1. amorphous In-Ga-Zn oxide (In:Ga:Zn = 5:1:6), O atom (bonded to 3 In and 1 Zn at 1.98 to 2.30 Å), defect-free, quenched sample 6: HSE06 on r2SCAN geometries (remark: such values missed their lab check; a learned potential made the glass; the sign means little, as η is near 1) oxygen-17 quadrupolar coupling C_Q -1.66 MHz
2. H-terminated Ge(110) (one H per top Ge atom) with 0.7 H per nm² replaced by Br, 1.36 nm² surface cell: r2SCAN+rVV10 mean net atomic charge (Bader) before modification, surface Ge that gains 1 added Br neighbours 0.31 e, average Bader charge on surface Ge atoms with 1 added Br, after surface modification 0.35 e, mean interatomic distance, prior to modification, along the Ge–Ge back bonds that stay intact, for surface Ge binding 1 added Br 2.433 Å, final mean length of surviving Ge–Ge back bonds at surface Ge coordinated by 1 added Br 2.435 Å
3. scandium at the Σ19 (116)[1-10] symmetric tilt boundary of body-centered cubic Mo, Mo-site substitution at the site of greatest compression, GB area per solute 0.61 nm²: r²SCAN (remark: this method missed its lab check) energy change on moving the solute from a substitutional site in bulk Mo to the segregation site 0.66 eV
4. amorphous phase of In-Ga-Zn-O with 2:1:2 cation stoichiometry, O atom (bonded to 2 In, 1 Ga and 1 Zn; 2.97 Å from the defect) at an O vacancy holding one H (charge -1; as H on metal; the missing O was bonded to 2 In and 2 Zn; nearest metals In at 2.0 Å, Zn at 2.0 Å, In at 2.1 Å, Zn at 2.3 Å and Ga at 3.4 Å): LAK on r2SCAN geometries (remark: such values missed their lab check; a learned potential made the glass; it may ionize in a larger cell; metals trap two of the electrons, and in HSE06 such forms are almost never as stable as charge +1) oxygen-17 quadrupolar coupling C_Q 1.63 MHz
5. thermal ALD of ZrAl3 on Al-terminated D0_23-ZrAl3(110) using ZrF4 and Al(CH3)3 dosed in that order, doses: 10 Pa for 2 s then 100 Pa for 10 s, with 5 s purges: a mean-field microkinetic model on optB88-vdW//rev-vdW-DF2 (worse than guessing on published processes) (remark: this model missed its lab check; saturation is unsure, as dense layers rebuild the surface; no growth of ZrAl3; that may be false, as this functional puts deposition too far uphill) net growth per cycle (GPC) of Al at 100 °C 0.00 atoms/nm², net growth per cycle (GPC) of Zr at 100 °C 0.00 atoms/nm²
6. amorphous Ga-Zn mixed oxide with a molar Ga-to-Zn ratio of 1:5, O vacancy holding one H (charge 0; as H on metal; the missing O was bonded to 4 Zn; nearest metals Zn at 1.9 Å, Zn at 2.0 Å, Zn at 2.1 Å, Zn at 2.4 Å and Zn at 3.6 Å): HSE06 on r2SCAN geometries (remark: not checked against measurements; a learned potential made the glass; this form is never the stable one in HSE06) square root of the second central moment of the full EPR spectrum due to In, Ga and H hyperfine interactions 1.3 mT, standard deviation of the complete electron paramagnetic resonance line shape from hyperfine coupling to all indium, gallium and hydrogen nuclei but the single largest contributor 0.4 mT, unpaired-spin participation ratio relative to the cell size (about 150 atoms) 0.043
7. 4H-silicon carbide [No. 186], pair made of Sc at the Si position and vanadium at the Si position, 4H polytype, charge -1, spin 1/2, on the quasi-cubic site of Si and the quasi-cubic site of Si, about C1 symmetry, nucleus: Si with 4 C at 1.83 to 1.90 Å, 3.15 Å from the atom with the most spin: HSE06 (remark: the isotropic part lacks core polarization) weakest principal silicon-29 hyperfine coupling -22.7 MHz, middle principal silicon-29 HFC value by magnitude -23.2 MHz, ²⁹Si principal hyperfine coupling constant of largest magnitude -27.0 MHz
8. ZrCl4 on hydroxylated MgO(111) bearing 13.1 bridging OH groups per nm², molecularly adsorbed at 1.09 per nm²: ωB97M-V//r2SCAN+rVV10 (remark: not checked against measurements) adsorption energy, defined as E(adsorbate/surface) − E(surface) − E(free adsorbate) -2.68 eV
9. amorphous phase of In-Ga-Zn-O with 1:3:2 cation stoichiometry, O atom (neighbours Ga at 1.84 Å (which has 4 O), Zn at 1.90 Å (4 O), Zn at 1.91 Å (4 O); 3.25 Å from the defect) at an O vacancy (charge 0; the missing O was bonded to 2 In and 1 Ga; nearest metals In at 1.3 Å, In at 1.8 Å, Ga at 2.9 Å, Zn at 3.3 Å and Zn at 3.5 Å), spectrum broadened by 1 eV, photon energies calibrated using the experimental ZnO peak: r2SCAN with half a core hole (remark: not checked against measurements; a learned potential made the glass) O K-edge XAS peak cross-section (1st of 3 peaks) 1.18 Mb, oxygen K-edge photoabsorption cross section at peak 2 of 3 1.20 Mb, O K-edge absorption cross section at the 3rd of 3 peaks 0.57 Mb
10. cobalt [No. 225], diffusion of interstitial Ar, ferromagnetic, 1 bar Ar, dilute-solution limit, compound formation neglected: PBEsol + harmonic transition-state theory on rescaled RPBE geometries and vibrations (remark: not checked against measurements; the small cell strains the interstitial, raising its energy; the small cell strains the saddle, raising its energy) log₁₀ of the permeability Φ (atoms m⁻¹ s⁻¹) at 100 °C -134.2, log₁₀ of the permeability Φ (atoms m⁻¹ s⁻¹) at 400 °C -67.3, log₁₀ of the permeability Φ (atoms m⁻¹ s⁻¹) at 800 °C -36.3
11. ion-pair production in the gas phase (e + CF3CHFCF3 → CF3⁺ + CF3CHF⁻ + e), parent molecule: 1,1,1,2,3,3,3-heptafluoropropane: CCSD(T)//ωB97X-D3(BJ) (remark: not checked against measurements) thermochemical threshold Eth(0 K) 11.57 eV
12. bixbyite In2O3 [Ia-3], La on In's site, C2-symmetric In site, charge +2, no free-carrier scattering, 1e20 defects/cm³: HSE06 (partly with r2SCAN force constants) + T-matrix and Boltzmann transport (remark: the same calculation in r2SCAN missed its lab check on dopants that give free carriers; the defect's scattering is probably a little low) average defect scattering rate of 0.5 THz phonons from the force-constant difference alone 0.37 ns⁻¹, average defect scattering rate of 1 THz phonons from the force-constant difference alone 7.7 ns⁻¹, average defect scattering rate of 1.5 THz phonons from the force-constant difference alone 66 ns⁻¹, average defect scattering rate of 2 THz phonons from the force-constant difference alone 110 ns⁻¹, average defect scattering rate of 3 THz phonons from the force-constant difference alone 120 ns⁻¹, average defect scattering rate of 4 THz phonons from the force-constant difference alone 100 ns⁻¹